compound	case	method	remark	result
an extra Ar atom in amorphous Ti35Si22N43	mean over cells, without zero-point energy	RPBE on rescaled r²SCAN geometries	not checked against measurements; leaves out a cell with no converged saddle; for H in metallic glasses such barriers are mostly above the measured ones; a learned potential made the glass	activation energy of permeation per atom, from Ar gas 7.47 eV
excess nitrogen atom in a-Ru37Ta37N26	in one cell, at the highest saddle of the easiest endless path, with nearby atoms Ru 1.90, Ru 1.90, Ru 2.13, Ta 2.15, Ta 2.46 Å away, without zero-point energy	PBEsol on rescaled r²SCAN geometries	not checked against measurements; exchange with the host's own atoms wasn't searched, and may be easier; for H in metallic glasses such barriers are mostly above the measured ones; a learned potential made the glass	permeation activation energy (per atom, referenced to gas-phase N2) 0.66 eV; E_a for diffusion 1.85 eV
excess fluorine atom in a-Ru72B28	in one cell, at the highest saddle of the easiest endless path, with nearby atoms Ru 2.05, B 2.18, Ru 2.23, Ru 2.26, Ru 2.27, Ru 2.48 Å away, without zero-point energy	RPBE on rescaled r²SCAN geometries	not checked against measurements; for H in metallic glasses such barriers are mostly above the measured ones; a learned potential made the glass	permeation activation energy (per atom, referenced to gas-phase F2) 1.73 eV
excess boron atom in a-Al60Ti40	in one cell, at the highest saddle of the easiest endless path, with nearby atoms Ti 2.08, Al 2.10, Al 2.13, Ti 2.14, Ti 2.14 Å away, without zero-point energy	RPBE on rescaled r²SCAN geometries	not checked against measurements; a learned potential made the glass	E_perm per atom vs. α-rhombohedral B 0.97 eV; E_a for diffusion 1.80 eV
excess bromine atom in a-Ru50Ta50	in one cell, at the highest saddle of the easiest endless path, with nearby atoms Ru 2.33, Ta 2.39, Ta 2.50, Ru 2.61, Ru 2.71, Ta 2.74, Ta 2.77, Ta 2.85 Å away, without zero-point energy	PBEsol on rescaled r²SCAN geometries	not checked against measurements; the chain of hops may not join up in DFT; for H in metallic glasses such barriers are mostly above the measured ones; a learned potential made the glass	permeation activation energy (per atom, referenced to gas-phase Br2) 3.62 eV
excess carbon atom in a-Ru37Ta37N26	in one cell, at the highest saddle of the easiest endless path, with nearby atoms Ru 1.85, Ru 1.87, Ta 2.30, Ta 2.50, Ta 2.51 Å away, without zero-point energy	PBEsol on rescaled r²SCAN geometries	not checked against measurements; a cell of the glass isn't fully settled; the settled glass's own saddles weren't calculated, which makes the barrier unsure; for H in metallic glasses such barriers are mostly above the measured ones; a learned potential made the glass	permeation barrier per C atom with respect to diamond 1.47 eV; E_a for diffusion 2.15 eV
excess bromine atom in a-Ti37Al27C36	in one cell, at the highest saddle of the easiest endless path, with nearby atoms Al 2.44, Al 2.53, Ti 2.55, Ti 2.56, Ti 2.86, Ti 3.25 Å away, without zero-point energy	RPBE on rescaled r²SCAN geometries	not checked against measurements; the chain of hops may not join up in DFT; for H in metallic glasses such barriers are mostly above the measured ones; a learned potential made the glass	permeation activation energy (per atom, referenced to gas-phase Br2) 2.90 eV
excess carbon atom in a-W2C	avg. over cells, w/o ZPE	RPBE on rescaled r²SCAN geometries	not checked against measurements; an unconverged hop may be higher; exchange with the host's own atoms wasn't searched, and may be easier; for H in metallic glasses such barriers are mostly above the measured ones; a learned potential made the glass	permeation barrier per C atom with respect to diamond 2.22 eV; E_a for diffusion 2.37 eV
excess hydrogen atom in a-Ti42C17N41	in one cell, at the highest saddle of the easiest endless path, with nearby atoms C 1.11, Ti 1.81, C 1.85 Å away, without zero-point energy	RPBE on rescaled r²SCAN geometries	not checked against measurements; for H in metallic glasses such barriers are mostly above the measured ones; a learned potential made the glass	permeation activation energy (per atom, referenced to gas-phase H2) 1.02 eV; E_a for diffusion 1.48 eV
excess oxygen atom in a-Ni50Ta50	avg. over cells, w/o ZPE	r2SCAN meta-GGA	not checked against measurements; for H in metallic glasses such barriers are mostly above the measured ones; a learned potential made the glass	permeability activation energy E_Φ per atom referenced to ³O2(g) -1.90 eV
excess chlorine atom in a-Ta50N32O18	in one cell, at the highest saddle of the easiest endless path, with nearby atoms Ta 2.30, Ta 2.33, Ta 2.45, N 2.48, N 2.62, Ta 2.65, Ta 2.90 Å away, without zero-point energy	r2SCAN meta-GGA	not checked against measurements; a cell of the glass isn't fully settled; the settled glass's own saddles weren't calculated, which makes the barrier unsure; an unconverged hop may be higher; for H in metallic glasses such barriers are mostly above the measured ones; a learned potential made the glass	permeation activation energy (per atom, referenced to gas-phase Cl2) 3.68 eV
an extra H atom in amorphous TaC	in one cell, at the highest saddle of the easiest endless path, with nearby atoms C 1.44, Ta 1.86, Ta 1.88 Å away, without zero-point energy	PBEsol on rescaled r²SCAN geometries	not checked against measurements; for H in metallic glasses such barriers are mostly above the measured ones; a learned potential made the glass	permeation activation energy (per atom, referenced to gas-phase H2) 1.05 eV
excess helium atom in a-Ti35Al15N50	in one cell, at the highest saddle of the easiest endless path, with nearby atoms N 1.95, N 2.04, Ti 2.18, Ti 2.27, Ti 2.60 Å away, without zero-point energy	PBEsol on rescaled r²SCAN geometries	not checked against measurements; for H in metallic glasses such barriers are mostly above the measured ones; a learned potential made the glass	activation energy of permeation per atom, from He gas 2.60 eV
excess oxygen atom in a-Ti47N33O20	one model cell, bottleneck saddle of the easiest infinite path, saddle neighbours Ti 1.93/2.00/2.08/2.15 Å, ZPE not included	r2SCAN meta-GGA	not checked against measurements; an unconverged hop may be higher; exchange with the host's own atoms wasn't searched, and may be easier; for H in metallic glasses such barriers are mostly above the measured ones; a learned potential made the glass	permeability activation energy E_Φ per atom referenced to ³O2(g) -2.15 eV
excess hydrogen atom in a-Ru72B28	in one cell, at the highest saddle of the easiest endless path, with nearby atoms Ru 1.71, Ru 1.74, Ru 1.76, B 1.93 Å away, without zero-point energy	RPBE on rescaled r²SCAN geometries	the same calculation in r2SCAN missed its lab check on diffusion barriers; for H in metallic glasses such barriers are mostly above the measured ones; a learned potential made the glass	permeation activation energy (per atom, referenced to gas-phase H2) 0.75 eV; E_a for diffusion 0.60 eV
excess nitrogen atom in a-W4N	one model cell, bottleneck saddle of the easiest infinite path, saddle neighbours W 1.96/2.00/2.04/2.12 Å, ZPE not included	RPBE on rescaled r²SCAN geometries	not checked against measurements; exchange with the host's own atoms wasn't searched, and may be easier; for H in metallic glasses such barriers are mostly above the measured ones; a learned potential made the glass	permeation activation energy (per atom, referenced to gas-phase N2) 0.82 eV; E_a for diffusion 1.69 eV
excess hydrogen atom in a-Ta75Si25	individual cell, highest-lying saddle on the easiest path for long-range transport, Ta at 1.84, 1.86, 1.86 Å, zero-point vibrational energy omitted	r2SCAN meta-GGA	this method missed its lab check on diffusion barriers; for H in metallic glasses such barriers are mostly above the measured ones; a learned potential made the glass	permeation activation energy (per atom, referenced to gas-phase H2) 0.13 eV; E_a for diffusion 0.63 eV
excess fluorine atom in a-Cu50Ta50	in one cell, at the highest saddle of the easiest endless path, with nearby atoms Cu 2.04, Ta 2.07, Ta 2.17, Cu 2.25 Å away, without zero-point energy	r2SCAN meta-GGA	not checked against measurements; for H in metallic glasses such barriers are mostly above the measured ones; a learned potential made the glass	permeation activation energy (per atom, referenced to gas-phase F2) -1.04 eV; E_a for diffusion 1.75 eV
excess carbon atom in a-TiN	avg. over cells, w/o ZPE	PBEsol on rescaled r²SCAN geometries	not checked against measurements; leaves out a cell with no converged saddle; for H in metallic glasses such barriers are mostly above the measured ones; a learned potential made the glass	permeation barrier per C atom with respect to diamond 3.34 eV
an extra B atom in amorphous WN	in one cell, at the highest saddle of the easiest endless path, with nearby atoms N 1.46, W 2.07, W 2.15, W 2.39 Å away, without zero-point energy	r2SCAN meta-GGA	not checked against measurements; an unconverged hop may be higher; for H in metallic glasses such barriers are mostly above the measured ones; a learned potential made the glass	E_perm per atom vs. α-rhombohedral B 1.98 eV
excess nitrogen atom in a-Ta4N	in one cell, at the highest saddle of the easiest endless path, with nearby atoms Ta 1.96, Ta 2.00, Ta 2.20, Ta 2.26, Ta 2.31 Å away, without zero-point energy	PBEsol on rescaled r²SCAN geometries	not checked against measurements; exchange with the host's own atoms wasn't searched, and may be easier; for H in metallic glasses such barriers are mostly above the measured ones; a learned potential made the glass	permeation activation energy (per atom, referenced to gas-phase N2) -1.04 eV; E_a for diffusion 1.89 eV
an extra Cl atom in amorphous Ti42C17N41	in one cell, at the highest saddle of the easiest endless path, with nearby atoms Ti 2.21, Ti 2.30, Ti 2.33, C 2.36 Å away, without zero-point energy	r2SCAN meta-GGA	not checked against measurements; an unconverged hop may be higher; for H in metallic glasses such barriers are mostly above the measured ones; a learned potential made the glass	permeation activation energy (per atom, referenced to gas-phase Cl2) 2.70 eV
excess boron atom in a-Ti37Al27C36	avg. over cells, w/o ZPE	RPBE on rescaled r²SCAN geometries	not checked against measurements; for H in metallic glasses such barriers are mostly above the measured ones; a learned potential made the glass	E_perm per atom vs. α-rhombohedral B 1.43 eV